Ti4Ga2CN in P-3m1 by r2SCAN -> per-atom electron population of the occupied C(2p) states 3.3, DOS-weighted average of E − E_F over occupied C 2p states -3.49 eV, per-atom electron population of the occupied N(2p) states 4.1, DOS-weighted average of E − E_F over occupied N 2p states -5.66 eV
Sr4Ru2O9 in P321 by r2SCAN -> per-atom electron population of the occupied Ru(4d) states 5.6, band center ε_4d − E_VBM of occupied Ru states -4.21 eV, per-atom electron population of the occupied O(2p) states 5.0, band center ε_2p − E_VBM of occupied O states -2.80 eV